Computed values

the gas-phase oxidative addition PtCl2(CO)2 + SiH2Cl2 → Pt(SiH2Cl)Cl3(CO)2 / transition-state theory with Eckart tunneling on PW6B95-D3(BJ)//ωB97X-D3(BJ) (remark: the same calculation in ωB97M-V missed its lab check on rates; part of the path wasn't followed, so the barrier may be higher; may be far slower at low pressure) / log10 of the high-pressure-limit rate constant (cm³ molecule⁻¹ s⁻¹) at 100 °C -41.1 / log10 of the high-pressure-limit rate constant (cm³ molecule⁻¹ s⁻¹) at 200 °C -35.6 / log10 of the high-pressure-limit rate constant (cm³ molecule⁻¹ s⁻¹) at 300 °C -32.0 / log10 of the high-pressure-limit rate constant (cm³ molecule⁻¹ s⁻¹) at 400 °C -29.4
gas-phase reaction Ru(C2H5)Cp(CO)2 + Si(NH2)4 → Ru(NHSi(NH2)3)Cp(CO)2 + C2H6, second reactant: a molecular model of an amino group; surface modeled: silicon nitride / transition-state theory with Eckart tunneling on r²SCAN-D4//ωB97X-D3(BJ) (remark: not checked against measurements; another of the model's groups binds in the highest saddle, which may lie too low) / log10 of the high-pressure-limit rate constant (cm³ molecule⁻¹ s⁻¹) at 100 °C -35.8 / log10 of the high-pressure-limit rate constant (cm³ molecule⁻¹ s⁻¹) at 200 °C -31.8 / log10 of the high-pressure-limit rate constant (cm³ molecule⁻¹ s⁻¹) at 300 °C -29.1 / log10 of the high-pressure-limit rate constant (cm³ molecule⁻¹ s⁻¹) at 400 °C -27.2
the gas-phase reaction Ru(EtCp)(dmpd) + Si(NH2)4 → Ru(NHSi(NH2)3)(dmpd) + EtCpH, second reactant: a molecular model of an amino group; surface modeled: silicon nitride; EtCpH: 1-ethylcyclopentadiene, dmpd: 2,4-dimethylpentadienyl / transition-state theory with Eckart tunneling on PBE0-D3(BJ)//ωB97X-D3(BJ) (remark: not checked against measurements; another of the model's groups binds in the highest saddle, which may lie too low) / log10 of the high-pressure-limit rate constant (cm³ molecule⁻¹ s⁻¹) at 100 °C -36.7 / log10 of the high-pressure-limit rate constant (cm³ molecule⁻¹ s⁻¹) at 200 °C -32.4 / log10 of the high-pressure-limit rate constant (cm³ molecule⁻¹ s⁻¹) at 300 °C -29.6 / log10 of the high-pressure-limit rate constant (cm³ molecule⁻¹ s⁻¹) at 400 °C -27.6
the gas-phase reaction RuCp2 + Si(OH)(NH2)3 → Ru(OSi(NH2)3)Cp + CpH, second reactant: a molecular model of a silanol on nitride; surface modeled: silicon nitride / transition-state theory with Eckart tunneling on ωB97M-V//ωB97X-D3(BJ) (remark: not checked against measurements; another of the model's groups binds in the highest saddle, which may lie too low; part of the path wasn't followed, so the barrier may be higher) / log10 of the high-pressure-limit rate constant (cm³ molecule⁻¹ s⁻¹) at 100 °C -39.7 / log10 of the high-pressure-limit rate constant (cm³ molecule⁻¹ s⁻¹) at 200 °C -34.5 / log10 of the high-pressure-limit rate constant (cm³ molecule⁻¹ s⁻¹) at 300 °C -31.2 / log10 of the high-pressure-limit rate constant (cm³ molecule⁻¹ s⁻¹) at 400 °C -28.8
the gas-phase reaction RuCp2 + C6H5OH → Ru(OC6H5)Cp + CpH, second reactant: a molecular model of a phenolic hydroxyl; surface modeled: an oxidised carbon mask, or a resist / transition-state theory with Eckart tunneling on r²SCAN-D4//ωB97X-D3(BJ) (remark: not checked against measurements) / log10 of the high-pressure-limit rate constant (cm³ molecule⁻¹ s⁻¹) at 100 °C -37.8 / log10 of the high-pressure-limit rate constant (cm³ molecule⁻¹ s⁻¹) at 200 °C -31.8 / log10 of the high-pressure-limit rate constant (cm³ molecule⁻¹ s⁻¹) at 300 °C -28.6 / log10 of the high-pressure-limit rate constant (cm³ molecule⁻¹ s⁻¹) at 400 °C -26.5
silylation channel of the gas-phase ScCl3 + SiH4 reaction leading to Sc(SiH3)Cl2 + HCl / transition-state theory with Eckart tunneling on ωB97M-V//ωB97X-D3(BJ) (remark: not checked against measurements; in ωB97M-V at 300 °C it's limited by the products' separation, so only an upper bound) / log10 of the high-pressure-limit rate constant (cm³ molecule⁻¹ s⁻¹) at 100 °C -38.9 / log10 of the high-pressure-limit rate constant (cm³ molecule⁻¹ s⁻¹) at 200 °C -32.4 / log10 of the high-pressure-limit rate constant (cm³ molecule⁻¹ s⁻¹) at 300 °C -28.1 / log10 of the high-pressure-limit rate constant (cm³ molecule⁻¹ s⁻¹) at 400 °C -25.2
vapor-phase conversion of RuCl2(CO)2 into Ru(SiH3)2Cl2(CO)2 via Si2H6 oxidative addition / transition-state theory with Eckart tunneling on PBE0-D3(BJ)//ωB97X-D3(BJ) (remark: the same calculation in ωB97M-V missed its lab check on rates; needs a change of spin, so may be far slower; may be far slower at low pressure; a path in another spin may be far faster) / log10(k∞/cm³ molecule⁻¹ s⁻¹) at 100 °C on the triplet surface -23.0 / log10(k∞/cm³ molecule⁻¹ s⁻¹) at 200 °C on the triplet surface -21.1 / log10(k∞/cm³ molecule⁻¹ s⁻¹) at 300 °C on the triplet surface -19.8 / log10(k∞/cm³ molecule⁻¹ s⁻¹) at 400 °C on the triplet surface -18.9
the gas-phase ligand exchange BCl3 + SiH2Cl2 → BHCl2 + SiHCl3 / transition-state theory with Eckart tunneling on PW6B95-D3(BJ)//ωB97X-D3(BJ) (remark: not checked against measurements) / log10 of the high-pressure-limit rate constant (cm³ molecule⁻¹ s⁻¹) at 100 °C -27.1 / log10 of the high-pressure-limit rate constant (cm³ molecule⁻¹ s⁻¹) at 200 °C -24.5 / log10 of the high-pressure-limit rate constant (cm³ molecule⁻¹ s⁻¹) at 300 °C -22.7 / log10 of the high-pressure-limit rate constant (cm³ molecule⁻¹ s⁻¹) at 400 °C -21.5
gas-phase ligand-exchange reaction BCl3 + Si2H6 → BHCl2 + SiH3SiH2Cl / transition-state theory with Eckart tunneling on PW6B95-D3(BJ)//ωB97X-D3(BJ) (remark: not checked against measurements) / log10 of the high-pressure-limit rate constant (cm³ molecule⁻¹ s⁻¹) at 100 °C -26.6 / log10 of the high-pressure-limit rate constant (cm³ molecule⁻¹ s⁻¹) at 200 °C -23.9 / log10 of the high-pressure-limit rate constant (cm³ molecule⁻¹ s⁻¹) at 300 °C -22.1 / log10 of the high-pressure-limit rate constant (cm³ molecule⁻¹ s⁻¹) at 400 °C -20.9
gas-phase formation of Hf(NH2NH)I3 and HI from HfI4 and N2H4 by protonolysis / transition-state theory with Eckart tunneling on CCSD(T)//ωB97X-D3(BJ) (remark: the same calculation in ωB97M-V missed its lab check on rates; its basis overbinds saddles with such heavy atoms, so the barrier is probably too low) / log10 of the high-pressure-limit rate constant (cm³ molecule⁻¹ s⁻¹) at 100 °C -13.0 / log10 of the high-pressure-limit rate constant (cm³ molecule⁻¹ s⁻¹) at 200 °C -13.1 / log10 of the high-pressure-limit rate constant (cm³ molecule⁻¹ s⁻¹) at 300 °C -13.2 / log10 of the high-pressure-limit rate constant (cm³ molecule⁻¹ s⁻¹) at 400 °C -13.2
gas-phase oxidative addition Pt(CH3)2(cod) + CH3OH → PtH(CH3O)(CH3)2(cod), cod: 1,5-cyclooctadiene / transition-state theory with Eckart tunneling on ωB97M-V//ωB97X-D3(BJ) (remark: this method missed its lab check on rates; part of the path wasn't followed, so the barrier may be higher; may be far slower at low pressure) / log10 of the high-pressure-limit rate constant (cm³ molecule⁻¹ s⁻¹) at 100 °C -40.5 / log10 of the high-pressure-limit rate constant (cm³ molecule⁻¹ s⁻¹) at 200 °C -34.9 / log10 of the high-pressure-limit rate constant (cm³ molecule⁻¹ s⁻¹) at 300 °C -31.2 / log10 of the high-pressure-limit rate constant (cm³ molecule⁻¹ s⁻¹) at 400 °C -28.6
the gas-phase reaction RuCp2 + Si(OH)3(Si(OH)3) → Ru(Si(OH)3)Cp + Si(OH)3(cyclo[CHCHCHCHCH]), second reactant: a molecular model of an oxygen vacancy, which is an Si-Si bond; surface modeled: silica / transition-state theory with Eckart tunneling on ωB97M-V//ωB97X-D3(BJ) (remark: not checked against measurements; in ωB97M-V at 300 °C it's limited by the products' separation, so only an upper bound; the new group bends back onto the metal, which a surface may not allow) / log10 of the high-pressure-limit rate constant (cm³ molecule⁻¹ s⁻¹) at 100 °C -45.9 / log10 of the high-pressure-limit rate constant (cm³ molecule⁻¹ s⁻¹) at 200 °C -37.7 / log10 of the high-pressure-limit rate constant (cm³ molecule⁻¹ s⁻¹) at 300 °C -32.4 / log10 of the high-pressure-limit rate constant (cm³ molecule⁻¹ s⁻¹) at 400 °C -28.9
gas-phase protolysis Rh(acac)3 + CH3OH → Rh(CH3O)(acac)2 + Hacac, Hacac: acetylacetone (enol), acac: acetylacetonate / transition-state theory with Eckart tunneling on PW6B95-D3(BJ)//ωB97X-D3(BJ) (remark: the same calculation in ωB97M-V missed its lab check on rates; in ωB97M-V at 300 °C it's limited by the products' separation, so only an upper bound; a second search found a slower path, over a saddle) / log10 of the high-pressure-limit rate constant (cm³ molecule⁻¹ s⁻¹) at 100 °C -26.9 / log10 of the high-pressure-limit rate constant (cm³ molecule⁻¹ s⁻¹) at 200 °C -22.8 / log10 of the high-pressure-limit rate constant (cm³ molecule⁻¹ s⁻¹) at 300 °C -20.9 / log10 of the high-pressure-limit rate constant (cm³ molecule⁻¹ s⁻¹) at 400 °C -19.7
gas-phase reaction Si(CH3)3(N(CH3)2) + Si(OH)(NH2)3 → Si(CH3)3(OSi(NH2)3) + HN(CH3)2, second reactant: a molecular model of a silanol on nitride; surface modeled: silicon nitride / transition-state theory with Eckart tunneling on ωB97M-V//ωB97X-D3(BJ) (remark: not checked against measurements) / log10 of the high-pressure-limit rate constant (cm³ molecule⁻¹ s⁻¹) at 100 °C -24.8 / log10 of the high-pressure-limit rate constant (cm³ molecule⁻¹ s⁻¹) at 200 °C -23.2 / log10 of the high-pressure-limit rate constant (cm³ molecule⁻¹ s⁻¹) at 300 °C -22.2 / log10 of the high-pressure-limit rate constant (cm³ molecule⁻¹ s⁻¹) at 400 °C -21.4
gas-phase formation of Sc(HCOO)Br2 and HBr from ScBr3 and HCOOH by protonolysis / transition-state theory with Eckart tunneling on PBE0-D3(BJ)//ωB97X-D3(BJ) (remark: the same calculation in ωB97M-V missed its lab check on rates; in ωB97M-V at 300 °C it's limited by collisions, so only an upper bound; overstated, as the saddle lies below the reactants) / log10 of the high-pressure-limit rate constant (cm³ molecule⁻¹ s⁻¹) at 100 °C -9.5 / log10 of the high-pressure-limit rate constant (cm³ molecule⁻¹ s⁻¹) at 200 °C -9.4 / log10 of the high-pressure-limit rate constant (cm³ molecule⁻¹ s⁻¹) at 300 °C -9.5 / log10 of the high-pressure-limit rate constant (cm³ molecule⁻¹ s⁻¹) at 400 °C -9.7
silylation channel of the gas-phase Si(CH3)4 + SiH4 reaction leading to CH3Si(CH3)2SiH3 + CH4 / transition-state theory with Eckart tunneling on ωB97M-V//ωB97X-D3(BJ) (remark: not checked against measurements) / log10 of the high-pressure-limit rate constant (cm³ molecule⁻¹ s⁻¹) at 100 °C -58.4 / log10 of the high-pressure-limit rate constant (cm³ molecule⁻¹ s⁻¹) at 200 °C -48.7 / log10 of the high-pressure-limit rate constant (cm³ molecule⁻¹ s⁻¹) at 300 °C -42.3 / log10 of the high-pressure-limit rate constant (cm³ molecule⁻¹ s⁻¹) at 400 °C -37.7
gas-phase reaction CH3CH2OH + Si(O)(OSiH3)3 → CH2CH2OH + Si(OH)(OSiH3)3, second reactant: a molecular model of a non-bridging oxygen, which is an Si-O radical; surface modeled: silica / transition-state theory with Eckart tunneling on ωB97M-V//ωB97X-D3(BJ) (remark: not checked against measurements; overstated, as the saddle lies below the reactants) / log10 of the high-pressure-limit rate constant (cm³ molecule⁻¹ s⁻¹) at 100 °C -14.3 / log10 of the high-pressure-limit rate constant (cm³ molecule⁻¹ s⁻¹) at 200 °C -14.7 / log10 of the high-pressure-limit rate constant (cm³ molecule⁻¹ s⁻¹) at 300 °C -15.0 / log10 of the high-pressure-limit rate constant (cm³ molecule⁻¹ s⁻¹) at 400 °C -15.1
vapor-phase conversion of IrCl(CO)3 into IrH2Cl(CO)3 via H2 oxidative addition / transition-state theory with Eckart tunneling on r²SCAN-D4//ωB97X-D3(BJ) (remark: the same calculation in ωB97M-V missed its lab check on rates; may be far slower at low pressure) / log10 of the high-pressure-limit rate constant (cm³ molecule⁻¹ s⁻¹) at 100 °C -18.7 / log10 of the high-pressure-limit rate constant (cm³ molecule⁻¹ s⁻¹) at 200 °C -17.3 / log10 of the high-pressure-limit rate constant (cm³ molecule⁻¹ s⁻¹) at 300 °C -16.3 / log10 of the high-pressure-limit rate constant (cm³ molecule⁻¹ s⁻¹) at 400 °C -15.6
gas-phase ligand-exchange reaction WF6 + SiH2Cl2 → WClF5 + SiH2ClF / transition-state theory with Eckart tunneling on ωB97M-V//ωB97X-D3(BJ) (remark: not checked against measurements) / log10 of the high-pressure-limit rate constant (cm³ molecule⁻¹ s⁻¹) at 100 °C -31.8 / log10 of the high-pressure-limit rate constant (cm³ molecule⁻¹ s⁻¹) at 200 °C -28.2 / log10 of the high-pressure-limit rate constant (cm³ molecule⁻¹ s⁻¹) at 300 °C -25.8 / log10 of the high-pressure-limit rate constant (cm³ molecule⁻¹ s⁻¹) at 400 °C -24.1
gas-phase reaction SiCl3(CH2CH2CH3) + Si(OCH3)(OSiH3)3 → Si(OSiH3)3(OSiCl2(CH2CH2CH3)) + CH3Cl, second reactant: a molecular model of a methoxy group; surface modeled: silica / transition-state theory with Eckart tunneling on PW6B95-D3(BJ)//ωB97X-D3(BJ) (remark: not checked against measurements) / log10 of the high-pressure-limit rate constant (cm³ molecule⁻¹ s⁻¹) at 100 °C -47.9 / log10 of the high-pressure-limit rate constant (cm³ molecule⁻¹ s⁻¹) at 200 °C -41.5 / log10 of the high-pressure-limit rate constant (cm³ molecule⁻¹ s⁻¹) at 300 °C -37.2 / log10 of the high-pressure-limit rate constant (cm³ molecule⁻¹ s⁻¹) at 400 °C -34.1
gas-phase abstraction Ru(dmbd)(CO)3 + H → Ru(CH3C(CH2)C(CH2)CH2)(CO)3 + H2, dmbd: 2,3-dimethylbutadiene / transition-state theory with Eckart tunneling on PW6B95-D3(BJ)//ωB97X-D3(BJ) (remark: not checked against measurements) / log10 of the high-pressure-limit rate constant (cm³ molecule⁻¹ s⁻¹) at 100 °C -14.0 / log10 of the high-pressure-limit rate constant (cm³ molecule⁻¹ s⁻¹) at 200 °C -13.3 / log10 of the high-pressure-limit rate constant (cm³ molecule⁻¹ s⁻¹) at 300 °C -12.9 / log10 of the high-pressure-limit rate constant (cm³ molecule⁻¹ s⁻¹) at 400 °C -12.5
the gas-phase ligand exchange MoI4 + Si2H6 → MoHI3 + SiH3SiH2I / transition-state theory with Eckart tunneling on ωB97M-V//ωB97X-D3(BJ) (ωB97X-V for some structures) (remark: not checked against measurements) / log10 of the high-pressure-limit rate constant (cm³ molecule⁻¹ s⁻¹) at 100 °C -24.7 / log10 of the high-pressure-limit rate constant (cm³ molecule⁻¹ s⁻¹) at 200 °C -22.4 / log10 of the high-pressure-limit rate constant (cm³ molecule⁻¹ s⁻¹) at 300 °C -21.0 / log10 of the high-pressure-limit rate constant (cm³ molecule⁻¹ s⁻¹) at 400 °C -19.9
the gas-phase ligand exchange SiH(CH3)3 + AlH3 → SiH2(CH3)2 + AlH2(CH3) / transition-state theory with Eckart tunneling on PW6B95-D3(BJ)//ωB97X-D3(BJ) (remark: not checked against measurements) / log10 of the high-pressure-limit rate constant (cm³ molecule⁻¹ s⁻¹) at 100 °C -23.7 / log10 of the high-pressure-limit rate constant (cm³ molecule⁻¹ s⁻¹) at 200 °C -21.6 / log10 of the high-pressure-limit rate constant (cm³ molecule⁻¹ s⁻¹) at 300 °C -20.2 / log10 of the high-pressure-limit rate constant (cm³ molecule⁻¹ s⁻¹) at 400 °C -19.2
the gas-phase reaction Hf(CH3O)3Cp + Si(NH2)4 → Hf(CH3O)2(NH2)Cp + Si(NH2)3(OCH3), second reactant: a molecular model of an amino group; surface modeled: silicon nitride / transition-state theory with Eckart tunneling on PBE0-D3(BJ)//ωB97X-D3(BJ) (remark: not checked against measurements; another of the model's groups binds in the highest saddle, which may lie too low; overstated, as the saddle lies below the reactants) / log10 of the high-pressure-limit rate constant (cm³ molecule⁻¹ s⁻¹) at 100 °C -17.6 / log10 of the high-pressure-limit rate constant (cm³ molecule⁻¹ s⁻¹) at 200 °C -17.5 / log10 of the high-pressure-limit rate constant (cm³ molecule⁻¹ s⁻¹) at 300 °C -17.3 / log10 of the high-pressure-limit rate constant (cm³ molecule⁻¹ s⁻¹) at 400 °C -17.2